compound	space group	functional	Hill shear modulus [GPa]	VRH-averaged elastic modulus E [GPa]	elastic stiffness c11 [GPa]	elastic stiffness c12 [GPa]	elastic stiffness c13 [GPa]
tetragonal ZnMgCl₄	P4̄m2	rev-vdW-DF2	8.86	22.88	51.44	3.60	13.08